Computed values

Formula; Space group; Method; Result
SrCuP2O7; P21/c; r2SCAN; "quadrupole coupling size (Cu) 80.9 MHz; highest NQR line (Cu) 40.5 MHz"
VCaSeO6; P-31c; r2SCAN; "quadrupole coupling size (V) 9.37 MHz; highest NQR line (V) 1.98 MHz; field gradient Vzz (Se) -1.20 ×10²¹ V/m²; field gradient's asymmetry (Se) 0.75; field gradient Vzz (O) 12.5 ×10²¹ V/m²; field gradient's asymmetry (O) 0.35"
ZnAuCu; I4mm; r2SCAN; "quadrupole coupling size (Zn) 1.52 MHz; highest NQR line (Zn) 0.455 MHz"
Ti6NbBi; Amm2; r2SCAN; "quadrupole coupling size (Bi) 106 MHz; highest NQR line (Bi) 17.4 MHz"
CuLaAs2; Fmm2; r2SCAN; "quadrupole coupling size (Cu) 3.90 MHz; highest NQR line (Cu) 1.95 MHz"
Al3MgCa; I-4m2; r2SCAN; "quadrupole coupling size (Mg) 4.25 MHz; highest NQR line (Mg) 1.28 MHz"
ZnIr2Ni; Cm; r2SCAN; "quadrupole coupling size (Zn) 12.1 MHz; highest NQR line (Zn) 3.55 MHz"
Al2La8Ge; C2/m; r2SCAN; "quadrupole coupling size (Ge) 16.6 MHz; highest NQR line (Ge) 2.75 MHz"
holmium oxysulfide; P-3m1; r2SCAN; "quadrupole coupling size (S) 2.88 MHz; highest NQR line (S) 1.44 MHz"
ZrPd4Au3; I4/mmm; r2SCAN; "quadrupole coupling size (Pd) 103 MHz; highest NQR line (Pd) 30.9 MHz"
AuBaSb; P63/mmc; r2SCAN+rVV10; "quadrupole coupling size (Sb) 343 MHz; highest NQR line (Sb) 103 MHz"
Al2GaPtLa; I4mm; r2SCAN; "quadrupole coupling size (Ga) 3.12 MHz; highest NQR line (Ga) 1.56 MHz; field gradient Vzz (Al) 2.83 ×10²¹ V/m²; field gradient's asymmetry (Al) 0.09; quadrupole coupling size (Al) 10.0 MHz; highest NQR line (Al) 3.01 MHz"
TiGe; Pnma; r2SCAN; "quadrupole coupling size (Ge) 26.4 MHz; highest NQR line (Ge) 4.07 MHz"
TiCs2I5; I4mm; r2SCAN+U+rVV10; "quadrupole coupling size (Ti) 67.5 MHz; highest NQR line (Ti) 14.5 MHz"
Sc2NbFe9; R-3m; r2SCAN; "quadrupole coupling size (Nb) 62.8 MHz; highest NQR line (Nb) 10.5 MHz"
BaIrAl; Pnma; r2SCAN; "quadrupole coupling size (Al) 12.1 MHz; highest NQR line (Al) 3.62 MHz"